First-principles data

Crystal & Space group & Theory & Remark & Result & experimental value \\
\hline
Fe(OH)Br & C2/m & r2SCAN+U+rVV10 & - & maximum on-site magnetic moment 3.43 μB; magnetization 0.00 T; min(E_non-FM) − EFM -4 meV per magnetic atom & - \\
Sr2FeAs2 & Ibam & r2SCAN+rVV10 & - & maximum on-site magnetic moment 3.18 μB; magnetization 0.00 T; min(E_non-FM) − EFM -15.1 meV per magnetic atom & - \\
tetragonal Fe2Co3NiSi2 & P-4m2, tetragonal & r2SCAN & - & maximum on-site magnetic moment 3.05 μB; magnetization 1.44 T; absolute value of the spin polarization at EF 47 %; min(E_non-FM) − EFM 182 meV per magnetic atom & - \\
hexagonal YFe3Rh2 & P6/mmm, hexagonal & PBE & - & maximum on-site magnetic moment 2.57 μB; magnetization 0.00 T; absolute value of the spin polarization at EF 0.0 %; min(E_non-FM) − EFM -53 meV per magnetic atom & - \\
rhombohedral Na4CrSe2Br3 & R-3m, rhombohedral & r2SCAN+rVV10 & the magnetic order is undecided & maximum on-site magnetic moment 3.07 μB; magnetization 0.15 T; min(E_non-FM) − EFM 0.0 meV per magnetic atom & - \\
monoclinic AgPdCrF6 & Cm, monoclinic & r2SCAN+U & - & maximum on-site magnetic moment 2.40 μB; magnetization 0.00 T; min(E_non-FM) − EFM -2 meV per magnetic atom & - \\
tetragonal Sr2NiTaO6 & I4/m, tetragonal & r2SCAN+U & the magnetic order is undecided & maximum on-site magnetic moment 1.11 μB; magnetization 0.00 T; absolute value of the spin polarization at EF 0.0 %; min(E_non-FM) − EFM 0.0 meV per magnetic atom & - \\
Sr2TiReO6 & P4/mmm & r2SCAN+U & - & maximum on-site magnetic moment 1.05 μB; magnetization 0.00 T; min(E_non-FM) − EFM -296 meV per magnetic atom & - \\
La2MnVO6 & R-3 & r2SCAN+U & - & maximum on-site magnetic moment 4.09 μB; magnetization 0.56 T & - \\
hexagonal URuSb & P-62m, hexagonal & r2SCAN & - & maximum on-site magnetic moment 2.19 μB; magnetization 0.41 T; absolute value of the spin polarization at EF 70 %; min(E_non-FM) − EFM 7 meV per magnetic atom & - \\
hexagonal CoO & P63/mmc, hexagonal & HSE06+D3 & - & maximum on-site magnetic moment 2.59 μB; magnetization 0.00 T; min(E_non-FM) − EFM -91 meV per magnetic atom & CoO (NaCl type): ordered moment = 3.8 μB (for Co, low temperature, type 2 structure, moment 11.5 deg from [001], neutron diffraction) \\
LiFeO2 & I-42d & r2SCAN & - & maximum on-site magnetic moment 3.52 μB; magnetization 0.00 T; min(E_non-FM) − EFM -410 meV per magnetic atom & LiFeO2 (tetragonal, I41/amd): ordered moment = 4.5 μB (for Fe, 77 K) \\
KFeO & I4/mmm & r2SCAN & - & maximum on-site magnetic moment 2.58 μB; magnetization 0.00 T; min(E_non-FM) − EFM -58.5 meV per magnetic atom & - \\
ZnFe5O8 & P2221 & r2SCAN+U & - & maximum on-site magnetic moment 3.97 μB; magnetization 0.31 T; min(E_non-FM) − EFM -203 meV per magnetic atom & Zn0.5Fe2.5O4 (alloy, spinel, Fd-3m): saturation moment per atom = 0.829 μB \\
tetragonal Mn3PN4 & I-42m, tetragonal & r2SCAN & the magnetic order is undecided & maximum on-site magnetic moment 3.52 μB; magnetization 0.00 T; absolute value of the spin polarization at EF 0.0 %; min(E_non-FM) − EFM -345 meV per magnetic atom & - \\
FeTlAs & P4/mmm & PBE & - & maximum on-site magnetic moment 1.78 μB; magnetization 0.00 T; absolute value of the spin polarization at EF 0.0 %; min(E_non-FM) − EFM -51 meV per magnetic atom & - \\
tetragonal Mn4Ni2In & P4/mmm, tetragonal & r2SCAN & - & maximum on-site magnetic moment 3.73 μB; magnetization 0.00 T; absolute value of the spin polarization at EF 0.0 %; min(E_non-FM) − EFM -19 meV per magnetic atom & - \\
tetragonal ThVO4 & P4/nmm, tetragonal & r2SCAN+U & - & maximum on-site magnetic moment 0.70 μB; magnetization 0.00 T; min(E_non-FM) − EFM -13 meV per magnetic atom & - \\
tetragonal Cr4BeGaSi2 & I4/mcm, tetragonal & r2SCAN & - & maximum on-site magnetic moment 2.20 μB; magnetization 0.00 T; absolute value of the spin polarization at EF 0.0 %; min(E_non-FM) − EFM -110.2 meV per magnetic atom & - \\
WCo3B4 & Pm & r2SCAN & - & maximum on-site magnetic moment 0.85 μB; magnetization 0.00 T; absolute value of the spin polarization at EF 0.0 %; min(E_non-FM) − EFM -12.4 meV per magnetic atom & - \\
orthorhombic KNaCoO3 & Cmcm, orthorhombic & r2SCAN+U & - & maximum on-site magnetic moment 2.13 μB; magnetization 0.00 T; min(E_non-FM) − EFM -42 meV per magnetic atom & - \\
orthorhombic CsFeCrTe3 & Cmcm, orthorhombic & r2SCAN+rVV10 & the magnetic order is undecided & maximum on-site magnetic moment 3.39 μB; magnetization 0.00 T; absolute value of the spin polarization at EF 0.0 % & - \\
monoclinic NiCo2Se4 & - & r2SCAN & - & maximum on-site magnetic moment 0.93 μB; magnetization 0.00 T; absolute value of the spin polarization at EF 0.0 %; min(E_non-FM) − EFM -41 meV per magnetic atom & - \\
rhombohedral ScUO4 & R-3m, rhombohedral & r2SCAN & - & maximum on-site magnetic moment 0.82 μB; magnetization 0.00 T & - \\
tetragonal Ca(O2)2 & I4/mmm, tetragonal & r2SCAN & - & maximum on-site magnetic moment 0.34 μB; magnetization 0.36 T; absolute value of the spin polarization at EF 100 %; min(E_non-FM) − EFM 7 meV per magnetic atom & - \\
cubic Mn3AsBr3 & Pm-3m, cubic & r2SCAN+U & - & maximum on-site magnetic moment 4.53 μB; magnetization 0.00 T; min(E_non-FM) − EFM -32.8 meV per magnetic atom & - \\
orthorhombic MnHPO4·H2O & Ama2, orthorhombic & r2SCAN+U+rVV10 & - & maximum on-site magnetic moment 4.22 μB; magnetization 0.00 T; min(E_non-FM) − EFM -10 meV per magnetic atom & - \\
tetragonal VIrPt2 & P4/mmm, tetragonal & r2SCAN & - & maximum on-site magnetic moment 1.36 μB; magnetization 0.19 T; absolute value of the spin polarization at EF 41 %; min(E_non-FM) − EFM 27 meV per magnetic atom & - \\
LuYFe3Co & R3m & r2SCAN & - & maximum on-site magnetic moment 2.64 μB; magnetization 0.84 T; absolute value of the spin polarization at EF 5 %; min(E_non-FM) − EFM 156 meV per magnetic atom & - \\
rhombohedral AgYbO2 & R-3m, rhombohedral & r2SCAN & the magnetic order is undecided & maximum on-site magnetic moment 0.90 μB; magnetization 0.00 T; min(E_non-FM) − EFM 0.0 meV per magnetic atom & - \\
orthorhombic Zn2MnPI3 & Pmm2, orthorhombic & r2SCAN & - & maximum on-site magnetic moment 4.14 μB; magnetization 0.00 T; min(E_non-FM) − EFM -69 meV per magnetic atom & - \\
Cu2MnFeS4 & Cm & r2SCAN & - & maximum on-site magnetic moment 3.90 μB; magnetization 0.00 T; absolute value of the spin polarization at EF 0.0 %; min(E_non-FM) − EFM -129 meV per magnetic atom & - \\